Simulation summary

At the HSE06 on r2SCAN geometries level, an added Ir atom in a-GeO$_{2}$ (charge 0, mean over cells' lowest sites) (remark: not checked against measurements; a learned potential made the glass) shows a solution energy (against a free Ir atom) of -3.41 eV.
According to HSE06 on r2SCAN geometries, an added Au atom in a-SiO$_{2}$ (charge +3, Fermi level at mid-gap, mean over cells' lowest sites) (remark: not checked against measurements; a learned potential made the glass; charge or spin leaves the guest in some cells; an electronic state is unsure; this method may prefer other sites) has a solution energy (against a free Au atom) of 7.99 eV.
At the r²SCAN level, an extra Co atom in amorphous LaAlO3 (charge 0, mean over cells' lowest sites) (remark: not checked against measurements; a learned potential made the glass) shows a solution energy (against bulk Co) of 2.37 eV and a solution energy (against a free Co atom) of -2.26 eV.
According to PBEsol on r2SCAN geometries, an extra Rh atom in ordinary-density amorphous SiO$_{2}$ built by bond switching (charge +3, Fermi level at mid-gap, mean over cells' lowest sites) (remark: not checked against measurements; the glass is a bond-switching model) has a solution energy (against bulk Rh) of 10.75 eV and a solution energy (against a free Rh atom) of 4.08 eV.